First-principles data

| Crystal | Symmetry | System | Method | Density of states within about 0.2 eV of the Fermi level [states/eV per atom] | Energy relative to the unstrained cell [meV/atom] | Mean in-plane stress, positive in tension [GPa] |
|---|---|---|---|---|---|---|
| Sc4PdNi3 | R-3m | (0001) biaxial strain, ε = -2% | SOGGA | 0.665 | 8.488 | -4.276 |